Simulation summary

BaScF<sub>5</sub> [P4/mmm]
functional: PBEsol
average electron effective mass: 3.03 m_e

Ga5As4Sb [I-4m2]
functional: r2SCAN
average electron effective mass: 0.04 m_e